Compound & Case & Theory & Remark & Result \\
\hline
isolated neutral O–Na diatomic system & lowest state found, referenced to the free atoms & scalar-relativistic Hartree-Fock & not checked against measurements & energy relative to the separated atoms at R = 0.3 Å 949.1 eV; energy relative to the separated atoms at R = 0.35 Å 658.9 eV; energy relative to the separated atoms at R = 0.4 Å 465.6 eV; energy relative to the separated atoms at R = 0.45 Å 334.0 eV; energy relative to the separated atoms at R = 0.5 Å 242.3 eV; energy relative to the separated atoms at R = 0.6 Å 133.2 eV \\
clean Cu(111) & (2,4-dimethylpentadienyl)(ethylcyclopentadienyl)ruthenium adsorbed, 0.88 nm² supercell, gas pressure 10 Pa & transition-state theory on r2SCAN+rVV10 & crowded by its periodic images & log10 of the fractional coverage of physisorbed or chemisorbed intact molecules in equilibrium with the gas at 250 °C, not counting reactions -2.6 \\
single-layer MoS₂ after substitution of 8.6 S/nm² by O & 1.40 nm² slab cell & r2SCAN+rVV10 & - & avg. Bader partial charge prior to modification, surface Mo binding 2 added O 1.33 e; q_Mo from Bader analysis, averaged over surface Mo with 2 bonded added O, after modification 1.56 e; mean Mo–S back-bond length before modification, for back bonds that stay intact, surface Mo bonded to 2 of the added O 2.403 Å; ⟨d(Mo–S)⟩ of the intact back bonds after modification for surface Mo bonded to 2 of the added O atoms 2.423 Å \\
SiO₂ on polar-face Al₀.₂₅Ga₀.₇₅N & N atom (bonded to 2 Al at 1.90 to 1.92 Å and 2 Ga at 1.98 to 2.00 Å; 3.2 Å into the Al0.25Ga0.75N from the interface at the N face (000-1) of Al0.25Ga0.75N) in a stack & DFT-HSE06 & one small model of the interface & q_IAO(N) in the ground state -0.95 e \\